Simulation summary

DFT-r2SCAN predicts that monoclinic NiPtGa in C2/m, no. 12 has a single-crystal elastic constant C11 of 276 GPa, a single-crystal elastic constant C12 of 189 GPa, a single-crystal elastic constant C13 of 146 GPa, a single-crystal elastic constant C22 of 271 GPa, a single-crystal elastic constant C23 of 154 GPa and a single-crystal elastic constant C33 of 308 GPa.
r2SCAN+U+rVV10 predicts that triclinic TlMnFeCl5 in P-1, no. 2 has an enthalpy of formation of -1.34 eV atom⁻¹.
DFT-r2SCAN predicts that rhombohedral Y8C3OSe3 in R-3m, no. 166 has a Bader volume averaged over Y sites of 16.5 Å³, a Bader volume averaged over C sites of 22.9 Å³, a Bader volume averaged over O sites of 16.5 Å³ and a Bader volume averaged over Se sites of 30.4 Å³.
r2SCAN+rVV10 shifted to the HSE06 gap gives monoclinic KIn2PaCl8 in P2/m, no. 10 a zero-frequency electronic refractive index of 1.92, an ε_inf of 3.68, a n(589 nm) of 2.27, a birefringence Δn at long wavelengths of 0.157, a birefringence Δn at 589 nm of 0.676 and an optical absorption edge at 1 μm⁻¹ (direct transitions only) of 2.05 eV.